sapphire (aluminum oxide), vacancy on the aluminum sublattice, charge -2, spin 1/2, about C1 symmetry, nucleus: Al with 6 O at 1.91 to 1.93 Å, part of the defect, 3.76 Å from the atom with the most spin
functional: HSE
remark: the isotropic part lacks core polarization
isotropic ²⁷Al hyperfine coupling a: -0.34 MHz
axial ²⁷Al hyperfine coupling b (A∥ = a + 2b): 0.35 MHz